transition-state theory on optB88-vdW//r2SCAN+rVV10 run on a-Si3N4 slab terminated by NH2 (4.3 nm⁻²) and NH (4.3 nm⁻²), reaction N-H* + Hf(NMe2)4 → N-Hf(NMe2)3* + HNMe2 (Hf(NMe2)4 = tetrakis(dimethylamido)hafnium) at a full inhibitor layer of acetic acid (bound by AcOH + NH2* → C2H3O2* + NH3; 4.3 per nm²), 1.16 nm² periodic slab, gas held at 10 Pa (remark: not checked against measurements; its edge-sharing tetrahedra may be unusually reactive; one patch of a glass that a learned potential made; the slab has a lower form; with estimated vibrations) finished: Arrhenius Ea of the reaction from the adsorbed state at 250 °C = 1.41 eV, log10 k_fwd (k_fwd in s⁻¹, adsorbed reactant) at 250 °C = -4.5, log10 of the rate constant of the reverse reaction in s⁻¹ at 250 °C = 9.4, log10 of the reaction probability per impingement at T = 250 °C = -14.1
transition-state theory on HSE06-D3(BJ)//r2SCAN+rVV10 run on a-SiO2 (4.1 OH/nm²), reaction O-H* + HfCp(NMe2)3 → O-Hf(C5H5)(NMe2)2* + HNMe2 (HfCp(NMe2)3 = (cyclopentadienyl)tris(dimethylamido)hafnium) at a full inhibitor layer of benzotriazole (bound by benzotriazole + OH* → C6H4N3* + H2O; 2.1 per nm²), less one molecule per cell,, 1.45 nm² periodic slab, gas held at 10 Pa (remark: not checked against measurements; from a constrained structure, not a true saddle; one patch of a glass that a learned potential made; the reference layer relaxed to a lower form; the slab has a lower form; with estimated vibrations) finished: Arrhenius Ea of the reaction from the adsorbed state at 250 °C = 0.11 eV, log10 k_fwd (k_fwd in s⁻¹, adsorbed reactant) at 250 °C = 9.1, log10 of the rate constant of the reverse reaction in s⁻¹ at 250 °C = 6.8, log10 of the reaction probability per impingement at T = 250 °C = -1.3
transition-state theory on optB88-vdW//r2SCAN+rVV10 run on bare TiN(100) surface, reaction [C6H13S]* + MoCl5 → Cl* + [C6H13S]MoCl4 at a full inhibitor layer of hexanethiol (bound by HexSH → C6H13S* + ½ H2; 5.6 per nm²), 1.78 nm² periodic slab, gas held at 10 Pa (remark: not checked against measurements; a higher saddle may lie on the way; from a constrained structure, not a true saddle; the adsorbed precursor is ionized, so this holds only at about one per cell; with estimated vibrations) finished: Arrhenius Ea of the reaction from the adsorbed state at 400 °C = 2.74 eV, log10 k_fwd (k_fwd in s⁻¹, adsorbed reactant) at 400 °C = -9.2
transition-state theory on HSE06-D3(BJ)//r2SCAN+rVV10 run on a-Ta2O5 (4.7 OH/nm²), reaction O-H* + Mo(PhEt)2 → O-Mo(PhEt)(PhEt·H)* (Mo(PhEt)2 = bis(ethylbenzene)molybdenum), 1.27 nm² periodic slab, gas held at 10 Pa (remark: r2SCAN+rVV10 missed its lab check on sticking probabilities; a lower path may exist; crowded by its periodic images; one patch of a glass that a learned potential made; the slab has a lower form) finished: Arrhenius Ea of the reaction from the adsorbed state at 250 °C = 1.33 eV, log10 k_fwd (k_fwd in s⁻¹, adsorbed reactant) at 250 °C = -0.3, log10 of forward reaction events per site per second at 250 °C, disregarding the reverse reaction = -0.5
transition-state theory on optB88-vdW//r2SCAN+rVV10 run on model native oxide of Cu: Cu2O(100), bridging OH coverage 5.6 per nm², reaction O-H* + HfCpCl3 → O-Hf(C5H5)Cl2* + HCl (HfCpCl3 = trichloro(cyclopentadienyl)hafnium), 1.43 nm² periodic slab, gas held at 10 Pa (remark: r2SCAN+rVV10 missed its lab check on sticking probabilities; includes a rearrangement of the surface) finished: Arrhenius Ea of the reaction from the adsorbed state at 250 °C = 0.53 eV, log10 k_fwd (k_fwd in s⁻¹, adsorbed reactant) at 250 °C = 7.4
transition-state theory on r2SCAN+rVV10 run on W (110), bare, reaction Hf(NEtMe)4 → C12H31HfN4* + H* (by C-H scission; Hf(NEtMe)4 = tetrakis(ethylmethylamido)hafnium) at a full inhibitor layer of trimethoxy(propyl)silane (bound by Si(nPr)(OMe)3 → SiC5H13O2* + CH2O* + ½ H2; 2.0 per nm²), less one molecule per cell,, 1.48 nm² periodic slab, gas held at 10 Pa (remark: not checked against measurements; an unconfirmed saddle; the reference layer relaxed to a lower form; with estimated vibrations) finished: Arrhenius Ea of the reaction from the adsorbed state at 250 °C = 0.36 eV, log10(ν / s⁻¹) of the reaction out of the adsorbed state at 250 °C = 9.4, log10 k_fwd (k_fwd in s⁻¹, adsorbed reactant) at 250 °C = 6.0, log10 of the rate constant of the reverse reaction in s⁻¹ at 250 °C = 4.3, log10 of the reaction probability per impingement at T = 250 °C = -2.4
transition-state theory on rev-vdW-DF2//r2SCAN+rVV10 run on amorphous Al2O3 with 7.2 OH per nm², reaction O-[C6H15Si]* + MoO2Cl2 → O-MoOCl2(O[C6H15Si])* at a full inhibitor layer of butyl(dimethylamino)dimethylsilane (bound by SiMe2(nBu)(NMe2) + H* → SiC6H15* + C2H7N; 2.7 per nm²), 1.11 nm² cell, gas at 10 Pa (remark: not checked against measurements; a higher saddle may lie on the way; an unconfirmed saddle; one patch of a glass that a learned potential made; the slab has a lower form; with estimated vibrations) finished: Arrhenius Ea of the reaction from the adsorbed state at 400 °C = 1.27 eV, log10 k_fwd (k_fwd in s⁻¹, adsorbed reactant) at 400 °C = 1.9, log10 of the rate constant of the reverse reaction in s⁻¹ at 400 °C = 1.9, log10 of forward reaction events per site per second at 400 °C, disregarding the reverse reaction = -8.7
transition-state theory on r2SCAN+rVV10 run on hydroxylated monoclinic ZrO2(-111) facet bearing 4.5 bridging OH groups per square nanometer, reaction Ru(dmbd)(CO)3 → Ru(dmbd)(CO)2* + CO (Ru(dmbd)(CO)3 = tricarbonyl(2,3-dimethylbutadiene)ruthenium), 1.33 nm² periodic slab, gas held at 10 Pa (remark: this method missed its lab check on sticking probabilities) finished: Arrhenius Ea of the reaction from the adsorbed state at 250 °C = 1.38 eV, log10(ν / s⁻¹) of the reaction out of the adsorbed state at 250 °C = 12.0, log10 k_fwd (k_fwd in s⁻¹, adsorbed reactant) at 250 °C = -1.3, log10 of the rate constant of the reverse reaction in s⁻¹ at 250 °C = 10.8, log10 of the reaction probability per impingement at T = 250 °C = -11.2
transition-state theory on r2SCAN+rVV10 run on Mo (110), bare, reaction Ru(chd)(CO)3 → Ru(chd)(CO)2* + CO* (Ru(chd)(CO)3 = tricarbonyl(1,3-cyclohexadiene)ruthenium), 1.12 nm² periodic slab, gas held at 10 Pa (remark: this method missed its lab check on sticking probabilities) finished: Arrhenius Ea of the reaction from the adsorbed state at 250 °C = 0.36 eV, log10(ν / s⁻¹) of the reaction out of the adsorbed state at 250 °C = 13.1, log10 k_fwd (k_fwd in s⁻¹, adsorbed reactant) at 250 °C = 9.7, log10 of the rate constant of the reverse reaction in s⁻¹ at 250 °C = 7.1, log10 of forward reaction events per site per second at 250 °C, disregarding the reverse reaction = 4.2
transition-state theory on rev-vdW-DF2//r2SCAN+rVV10 run on bare Cu(111), reaction [C4H10O3P]* + HfCl4 → Cl* + [C4H10O3P]HfCl3* at a full inhibitor layer of butylphosphonic acid (bound by BuPO3H2 → PC4H10O3* + ½ H2; 5.4 per nm²), 1.48 nm² cell, gas at 10 Pa (remark: not checked against measurements; a higher saddle may lie on the way; an inhibitor lifts off the surface, over an unknown barrier; from a constrained structure, not a true saddle; includes a rearrangement of the surface; the top may be a constrained point on the way into the layer; with estimated vibrations) finished: Arrhenius Ea of the reaction from the adsorbed state at 250 °C = 0.94 eV, log10 k_fwd (k_fwd in s⁻¹, adsorbed reactant) at 250 °C = 3.6, log10 of the rate constant of the reverse reaction in s⁻¹ at 250 °C = 7.8, log10 of forward reaction events per site per second at 250 °C, disregarding the reverse reaction = -7.2
transition-state theory on rev-vdW-DF2//r2SCAN+rVV10 run on amorphous HfO2 with 6.7 OH per nm², reaction [C4H9O3P]H* + Hf(OtBu)4 → [C4H9O3P]Hf(OtBu)3* + tBuOH (Hf(OtBu)4 = tetrakis(tert-butoxo)hafnium) at a full inhibitor layer of butylphosphonic acid (bound by BuPO3H2 + OH* → PC4H10O3* + H2O; 3.3 per nm²), less one molecule per cell,, 1.19 nm² cell, gas at 10 Pa (remark: not checked against measurements; crowded by its periodic images; one patch of a glass that a learned potential made; with estimated vibrations) finished: Arrhenius Ea of the reaction from the adsorbed state at 250 °C = 0.86 eV, log10 k_fwd (k_fwd in s⁻¹, adsorbed reactant) at 250 °C = 2.4
transition-state theory on ωB97M-V//r2SCAN+rVV10 run on a-Si2N2O with mixed termination (1.7 NH2 + 3.4 OH + 3.4 NH per nm²), reaction O-H* + Ru(tmm)(CO)3 → O-Ru(CO)3(tmm·H)* (Ru(tmm)(CO)3 = tricarbonyl(trimethylenemethane)ruthenium), 1.18 nm² periodic slab, gas held at 10 Pa (remark: r2SCAN+rVV10 missed its lab check on sticking probabilities; its edge-sharing tetrahedra may be unusually reactive; one patch of a glass that a learned potential made; the slab has a lower form) finished: Arrhenius Ea of the reaction from the adsorbed state at 250 °C = 1.21 eV, log10 k_fwd (k_fwd in s⁻¹, adsorbed reactant) at 250 °C = 0.9, log10 of the rate constant of the reverse reaction in s⁻¹ at 250 °C = 3.2, log10 of forward reaction events per site per second at 250 °C, disregarding the reverse reaction = -5.8
transition-state theory on rev-vdW-DF2//r2SCAN+rVV10 run on Ru (0001), bare, reaction FC6H4NH2 → C6H5FN* + H* (by C-H scission), 1.01 nm² periodic slab, gas held at 10 Pa (remark: this method missed its lab check on sticking probabilities) finished: Arrhenius Ea of the reaction from the adsorbed state at 250 °C = 0.75 eV, log10 k_fwd (k_fwd in s⁻¹, adsorbed reactant) at 250 °C = 6.0, log10 of the rate constant of the reverse reaction in s⁻¹ at 250 °C = 7.8, log10 of the reaction probability per impingement at T = 250 °C = 0.0
transition-state theory on r2SCAN+rVV10 run on Si0.5Ge0.5(100)-(2×1):Cl (1 Cl per dimer atom), reaction Cl* + SiH2Cl2 → H* + SiHCl3, 1.22 nm² periodic slab, gas held at 10 Pa (remark: this method missed its lab check on sticking probabilities; one random arrangement of the alloy) finished: Arrhenius Ea of the reaction from the adsorbed state at 250 °C = 1.34 eV, log10(ν / s⁻¹) of the reaction out of the adsorbed state at 250 °C = 11.4, log10 k_fwd (k_fwd in s⁻¹, adsorbed reactant) at 250 °C = -1.5, log10 of the rate constant of the reverse reaction in s⁻¹ at 250 °C = -4.5, log10 of the reaction probability per impingement at T = 250 °C = -15.7
transition-state theory on optB88-vdW//r2SCAN+rVV10 run on wurtzite CoO(0001) with 5.7 bridging OH per nm² (a model of native cobalt oxide), reaction [C4H9S]* + MoCl5 → Cl* + [C4H9S]MoCl4 at a full inhibitor layer of butanethiol (bound by BuSH + OH* → C4H9S* + H2O; 5.7 per nm²), 1.40 nm² periodic slab, gas held at 10 Pa (remark: not checked against measurements; a higher saddle may lie on the way; from a constrained structure, not a true saddle; its electronic state is in doubt; this method nearly closes the oxide's gap; with estimated vibrations) finished: Arrhenius Ea of the reaction from the adsorbed state at 400 °C = 2.28 eV, log10 k_fwd (k_fwd in s⁻¹, adsorbed reactant) at 400 °C = -4.7, log10 of the reaction probability per impingement at T = 400 °C = -15.6